amorphous SiO₂ bearing 4.1 OH groups per square nanometer, N atom (in C4H12N2Sn; bonded to 2 C and Sn; accepting an H bond from O) of the adsorbed product of the step O-H* + O-Sn(NMe2)3* → (O)2Sn(NMe2)2* + HNMe2 (earlier: Sn(NMe2)4 binds at O-H and loses NMe2 as HNMe2), surface coverage 0.69 nm⁻² | r²SCAN ΔSCF on r²SCAN+rVV10 geometries (remark: not checked against measurements; one small patch, and a learned potential made the glass; the surface is metastable, as it has a lower form; the product may have lower forms) | N 1s CLS w.r.t. N coordinated to 2 C and 1 Sn in a free Sn(NMe2)4 molecule: 1.52 eV | initial-state term of the nitrogen 1s core-level shift (CLS), taking nitrogen bonded to 2 C and Sn in an isolated Sn[N(CH₃)₂]₄ molecule as zero: 2.08 eV | final-state (screening) part of the N 1s shift (relative to N bonded to 2 C and Sn in gaseous Sn(NMe2)4): -0.56 eV
β-Si₃N₄(0001) surface with 6.0 NH₂ and 6.0 NH groups per nm², N atom (in Cl2H2NSi; bonded to 2 H and Si; donating an H bond to N) of the adsorbed product of the step N-SiCl3* + NH3 → N-SiCl2(NH2)* + HCl (earlier: SiCl4 binds at N-H and loses Cl as HCl), surface coverage 0.67 nm⁻² | HSE06 ΔSCF on r²SCAN+rVV10 geometries (remark: not checked against measurements; the product may have lower forms) | N 1s CLS relative to N coordinated to 3 H in an isolated NH₃ molecule: -2.88 eV
bare α-Al2O3(0001), N atom (bonded to 2 H and N) of intact adsorbed N2H4, coverage 0.73 per nm² | PBEsol ΔSCF on r²SCAN+rVV10 geometries (remark: not checked against measurements) | N 1s core-electron binding energy shift (ΔCEBE) relative to N bound to 2 H and N in an isolated N₂H₄ molecule: -0.19 eV
wurtzite AlN (P63mc), C on N's site next to a vacancy of Al, charge -2, atom: N with 3 Al at 1.80 to 1.82 Å, 2.1 Å from the defect | HSE06 ΔSCF on r²SCAN geometries (remark: such values missed their lab check) | binding-energy shift of the N 1s photoemission peak from its position in the defect-free material: -2.61 eV
sinoite (Si₂N₂O), Al_Si center, charge -1, atom: N with 2 Si at 1.68 Å and 1 Al at 1.83 Å, 1.8 Å from the defect | r²SCAN ΔSCF (remark: such values missed their lab check) | binding-energy shift of the N 1s photoemission peak from its position in the defect-free material: -1.59 eV | initial-state contribution to the N 1s core-level shift relative to the perfect crystal: -1.59 eV | final-state relaxation contribution to the N 1s BE shift from the perfect-lattice value: 0.00 eV
Si(100)-(2×1) with the dangling bond of every dimer atom saturated by one F, N atom (bonded to 2 C, and to Si of the surface) of intact adsorbed pyridine, surface coverage 0.85 nm⁻² | PBEsol ΔSCF on r²SCAN+rVV10 geometries (remark: not checked against measurements; at best metastable, as a reacted form is lower; less sure, as electrons probably drifted into a level that the hole pulls down) | core-level N 1s binding-energy shift (relative to N bonded to 2 C in gaseous pyridine): 2.02 eV
bare monoclinic HfO2(-111), N atom (bonded to 2 C and Si, and to Hf of the surface) of intact adsorbed SiMe3(NMe2), coverage 0.76 per nm² | PBEsol ΔSCF on r²SCAN+rVV10 geometries (remark: not checked against measurements) | N 1s core-level shift relative to N bonded to 2 C and one Si in gas-phase SiMe3(NMe2): 0.61 eV